Calculated properties

rhombohedral NiFe in R-3m, (10-10)-oriented surface, slab thickness = 3.6 Å by DFT-LDA → net moment 1.76 μB/atom
MnSbSe3, two-dimensional crystal by GGA-PBE (remark: not the ground state) → net moment 0.60 μB/atom
RhCo, (100) film, about 8 Å thick ({0001} on the underlying hexagonal axes), with Ru for the outermost Co by r²SCAN → net moment 0.80 μB/atom
MnB, (001)-oriented film, about 8 Å thick, with cobalt in place of the outermost manganese by r²SCAN → net moment 1.02 μB/atom
tetragonal PbRuO3 in I4/mcm by HSEsol → net moment 0.40 μB/atom
monoclinic VSnS4 in P2/m, two-dimensional crystal, thickness of 2 layers by PBE+D3(BJ) → net moment 0.12 μB/atom
O1-CoO2 in P-3m1 by vdW-DF-cx → net moment 0.17 μB/atom
MnCoGe2 in C2/m by DFT-LDA → net moment 0.12 μB/atom
α-Fe, (001)-oriented surface, slab thickness = 11.3 Å by r²SCAN → net moment 2.77 μB/atom
orthorhombic Fe2Ni in Immm, (010)-oriented surface, slab thickness = 6.8 Å by r²SCAN → net moment 2.16 μB/atom
tetragonal CeFeSi in P4/nmm by GGA-PBE → net moment 0.11 μB/atom
FePt, (110) film, about 8 Å thick by GGA-PBEsol → net moment 1.68 μB/atom